First-principles data

[GGA-PBEsol] TiAgZnCd (space group P4mm, no. 99): room-temperature resistivity = 17.4 μΩ-cm
[evGW0@r²SCAN] In3GaAlN5 (space group R3m), +3% biaxial strain in the (10-10) plane, other dimensions held: computed E_g^dir = 0.586 eV
[DD-r²SCANH] 8H-SiC, uniaxially strained by +3% along [0001]: computed E_g^dir = 4.136 eV [experimental value: unstrained SiC (3C, F-43m): smallest direct gap 6.0 eV (298 K)]
[r²SCAN+rVV10] Sc₄TiVCo₆ (space group C2/m, no. 12) (remark: doubtful): N(E) within ~0.4 eV of E_F = 0.423 states/eV per atom, spin polarisation of the electronic states near the Fermi level = 49.64 %, max. atomic spin moment m_s = 1.295 μ_B